## Co2ZnSi [P4/mmm]
r2SCAN meta-GGA results
E_f: -0.27 eV atom⁻¹

## (201)-oriented tetragonal zirconia surface
r2SCAN+rVV10 results
surface energy per unit area: 1.57 J/m2
experiment: ZrO2 (tetragonal, P42/nmc): mean surface energy 0.9 J/m² (nanostructure, surface enthalpy, nanocrystalline samples, area from XRD crystallite size, oxide melt solution calorimetry)

## (130)-oriented ThCo2Ni3 surface [Cmmm]
r2SCAN meta-GGA results
surface energy per unit area: 2.10 J/m2

## 2H-MoS2 [P63/mmc]
r2SCAN+rVV10 results
modulus of rigidity (G): 40 GPa
Young's modulus: 97 GPa
experiment: Young's modulus 330 GPa (suspended thin sheets, average)

## (111)-oriented Hf3Zn3C surface [Fd-3m]
r2SCAN meta-GGA results
remark: on the Hf side of (111), next to Hf
r2SCAN H2O* dissociation barrier: 0.20 eV
r²SCAN co-adsorption energy of adjacent H2O fragments: -3.23 eV
E_TS(H2O dissociation, r²SCAN): -0.894 eV

## K2Cu2ThTe4 [C2/m]
r2SCAN meta-GGA results
crystallographic density D_x: 5.59 g cm⁻³
formation energy ΔE_cp relative to the most competing phases: 9 meV atom⁻¹
cohesive energy per atom: 3.75 eV atom⁻¹

## Hg3BeTe4 [P-43m]
r2SCAN meta-GGA results
E_f: -0.23 eV atom⁻¹

## Mn3GaVSe8 [R3m]
r2SCAN meta-GGA results
modulus of rigidity (G): 20 GPa
Young's modulus: 54 GPa

## ScP5 [P21/m]
optB86b-vdW results
net spin moment: 0.00 μB/atom

## Pt3Rh2Se10 [C2/m]
r2SCAN+rVV10 results
cell volume per atom: 20.0 Å^3/atom

## Ti5VN4 [Pmmm]
r2SCAN meta-GGA results
cell volume per atom: 11.0 Å^3/atom

## (100)-oriented NaSn3Se4 surface [I4/mmm]
r2SCAN+rVV10 results
electron work function: 4.58 eV

## M-neodymium tantalate
r2SCAN meta-GGA results
B_0: 148 GPa

## Ho2Te5 [Cmcm]
r2SCAN+D4 results
B_0: 49 GPa

## (311)-oriented C15 HfFe2 surface [Fd-3m]
r2SCAN meta-GGA results
remark: on (311), next to Fe and Hf
r²SCAN co-adsorption energy of adjacent H2O fragments: -3.05 eV

## LiPa3O8 [C2]
HSE06 hybrid DFT results
E_f: -3.60 eV atom⁻¹

## Li3Ni4Ga2 [P-3m1]
r2SCAN meta-GGA results
crystallographic density D_x: 6.39 g cm⁻³
formation energy ΔE_cp relative to the most competing phases: 27 meV atom⁻¹
cohesive energy per atom: 3.47 eV atom⁻¹
DOS(E_F): 0.34 per eV per atom

## Ga2SeS [P-3m1]
r2SCAN+D4 results
energy cost of exfoliation per unit area (ΔE_exf): 15.1 meV/Å^2
ionisation energy of a free-standing layer: 6.246 eV
net magnetic moment per unit area of a freestanding monolayer: 0 μB per nm²
computed difference between the minimum direct gap and the fundamental band gap of the freestanding monolayer: 0.19 eV
computed bandgap difference ΔE_g (isolated layer minus bulk crystal): 0.90 eV

## Bi2InO4F [P4/mmm]
r2SCAN meta-GGA results
crystallographic density D_x: 8.61 g cm⁻³
formation energy ΔE_cp relative to the most competing phases: 61 meV atom⁻¹
cohesive energy per atom: 4.05 eV atom⁻¹

## CaIn2Se4 [Cccm]
r2SCAN+rVV10 results
net spin moment: 0.00 μB/atom

## Be2GeSiP4 [I-4]
HSE06 hybrid DFT results
computed E_g: 1.58 eV

## (151)-oriented PrGeBi surface [Cmcm]
r2SCAN+rVV10 results
surface energy per unit area: 0.91 J/m2

## Hf5Zr2N2 [C2/m]
r2SCAN meta-GGA results
B_0: 142 GPa

## Ti3Sn2O10 [P42/mnm]
r2SCAN+rVV10 results
B_0: 227 GPa